| Crystal | Symmetry | System | Functional | Remark | Maximum zone-center phonon frequency (no LO-TO splitting) [cm⁻¹] | experiment |
|---|---|---|---|---|---|---|
| ordered ZnS$_{0.5}$Se$_{0.25}$Te$_{0.25}$ | P$\bar{4}$m2, tetragonal | - | PET-MAD-S 1.6 (machine-learned potential) | without LO-TO splitting | 311 | - |
| AgGeSiP$_3$ | Cm, monoclinic | - | DFT (PBEsol) | without LO-TO splitting | 489 | - |
| ordered ZnS$_{0.4}$Se$_{0.4}$Te$_{0.2}$ | R3m, rhombohedral | -1.5% biaxial strain in the (10-10) plane | MACE-MPA-0 (machine-learned potential) | without LO-TO splitting | 317 | - |
| Rb2SrCd2S4 | C2/m | +1% biaxial strain in the (001) plane | DFT (r2SCAN) | without LO-TO splitting | 292 | - |
| YAl$_2$Sr | Fm$\bar{3}$m, cubic | - | DFT (PBEsol) | without LO-TO splitting | 213 | - |
| Ge3S4Te2 | P-3m1 | on the lattice of Hf3S4Te2 | rVV10 | without LO-TO splitting | 292 | - |
| Pb2SiGe3 | Cm | - | hybrid DFT (HSE06) | without LO-TO splitting | 372 | - |
| MoPt6Zn | P4/mmm | - | MACE-MPA-0 (machine-learned potential) | without LO-TO splitting | 183 | - |
| Pt$_3$ZrB | Pm$\bar{3}$m, cubic | - | optB88-vdW | without LO-TO splitting | 447 | - |
| NiZrGe half-Heusler | - | - | DFT (r2SCAN) | without LO-TO splitting | 250 | - |
| SnAg$_2$BeTe$_3$Se | P1, triclinic | - | PET-OMAD-S (machine-learned potential) | without LO-TO splitting | 461 | - |
| Cu$_2$GeS$_3$ | Cmc2$_1$, orthorhombic | - | DFT (PBEsol) | without LO-TO splitting | 396 | - |
| CdHg3ZnS5 | Imm2 | at 2 GPa | Stillinger-Weber (force field) | without LO-TO splitting | 447 | - |
| InY$_2$Ge | Amm2, orthorhombic | - | DFT (PBEsol) | without LO-TO splitting | 190 | - |
| VZr$_3$CN | Imm2, orthorhombic | - | DFT (r2SCAN) | without LO-TO splitting | 676 | - |
| Ba3AlN3 | P63/m | - | DFT (PBEsol) | without LO-TO splitting | 685 | - |
| VSb$_2$ | I4/mcm, tetragonal | -1% biaxial strain in the (110) plane | HISS | without LO-TO splitting | 280 | - |
| Zn$_4$BeS$_3$Te$_2$ | R3m, rhombohedral | - | DFT (r2SCAN) | without LO-TO splitting | 509 | - |
| In2GaSb3 | Imm2 | - | DFT (PBEsol) | without LO-TO splitting | 204 | - |
| NiCaSi$_2$ | P6$_3$/mmc, hexagonal | - | SOGGA | without LO-TO splitting | 363 | - |
| MgTe | Fm-3m | +4.5% biaxial strain in the (111) plane | DFT (r2SCAN) | without LO-TO splitting | 108 | unstrained MgTe (phase not stated): zone-centre TO phonon 235 cm⁻¹ (300 K, Raman spectroscopy) |
| NbBe$_5$O$_6$ | C2/m, monoclinic | - | SevenNet-l3i5 (machine-learned potential) | without LO-TO splitting | 1143 | - |
| B2 CoFe | Pm-3m | -3% biaxial strain in the (111) plane, other dimensions held | EAM (force field) | without LO-TO splitting | 339 | - |
| Mg3V2O8 | Cmce | -1% biaxial strain in the (001) plane | DFT (r2SCAN) | without LO-TO splitting | 934 | - |
| AlB$_3$N$_4$ | P$\bar{4}$3m, cubic | at 8 GPa | DFT (r2SCAN) | without LO-TO splitting | 1069 | - |
| BiAgCa | P6$_3$mc, hexagonal | - | GAM | doubtful: it relaxed to a cell whose proportions differ from the given one's by over 8%; without LO-TO splitting | 194 | - |
| VScN$_2$ | R$\bar{3}$m, rhombohedral | on the lattice of ScTiN2 | DFT (PBEsol) | without LO-TO splitting | 607 | - |
| CdCu$_2$SiSTe$_2$Se | Cm, monoclinic | +2.4% shear strain between [100] and [010] | DFT (r2SCAN) | without LO-TO splitting | 435 | - |
| Al$_2$Co$_3$Sc | P4/mmm, tetragonal | - | SevenNet-0 (machine-learned potential) | without LO-TO splitting | 370 | - |
| NiCu$_2$SiO$_4$ | P2/m, monoclinic | +1.6% uniaxial strain along [001] | hybrid DFT (HSE06) | without LO-TO splitting | 786 | - |
| Pd$_3$Pt$_6$ScY$_2$ | C2/m, monoclinic | -0.75% biaxial strain in the (010) plane | PET-MAD-S 1.6 (machine-learned potential) | without LO-TO splitting | 222 | - |
| MoNaLiSe$_4$ | I$\bar{4}$, tetragonal | - | PET-MAD-S 1.6 (machine-learned potential) | without LO-TO splitting | 357 | - |